Simulation summary

N_{O} in alpha-quartz silica (total magnetization (μB): 1 for q = 0, 0 for q = -1) was studied in HSE06 (remark: such values missed their lab check), where its energy released on relaxing charge state 0 from the equilibrium geometry of charge state -1 to its own equals 1.30 eV, its mean number of phonons emitted (Huang–Rhys factor) on relaxing in charge state 0 from the charge -1 geometry equals 21, its ħω_eff, charge state q = 0, along the 0/-1 configuration coordinate equals 52 meV, its energy released on relaxing charge state -1 from the equilibrium geometry of charge state 0 to its own equals 1.35 eV, its mean number of phonons emitted (Huang–Rhys factor) on relaxing in charge state -1 from the charge 0 geometry equals 21 and its ħω_eff, charge state q = -1, along the 0/-1 configuration coordinate equals 57 meV.

Within LC-ωPBE-D3(BJ)/SMD//B3LYP-D4, the reaction of H3O⁺(aq) with the GeO2 model cluster Ge(OH)2F-OGe(OH)3 that hydrolyzes the Ge–O bond (1 M etchant, 3 more waters treated explicitly, associative channel) (remark: this method missed its lab check; probably too high, as the hydronium must stay beside the bond) is found to have an overall free-energy barrier ΔG‡ (25 °C, largest climb from the reactants or any earlier minimum) of 53.7 kJ/mol and a per-bond log10 TST rate (rate in s⁻¹) for 1 M etchant at T = 25 °C of 3.4.

The etch step (*Si)GeH2Cl + HF(g) + H2O(g) → *SiH + GeH2ClF(g) + H2O(g) (HF breaking the last Ge-Si back bond, with H2O as the proton's relay) on Si(111), with one H on each top Si atom (1.15 nm² cell) was studied in rev-vdW-DF2//r2SCAN+rVV10 (remark: not checked against measurements), where its joint adsorption energy of both molecules prior to reaction, with negative values for bound states equals -0.76 eV, its ΔEr from isolated reactants to desorbed products equals -0.01 eV, its energy of the adsorbed product state with respect to the separated reactants equals -0.47 eV and its E_des of both gaseous products equals 0.47 eV.

gaseous GeH2MeCl (name: chloro(methyl)germane) was studied in ωB97M-V//ωB97X-D3(BJ) (remark: not checked against measurements; the ion is at best metastable), where its negative-ion vertical detachment energy equals 2.12 eV.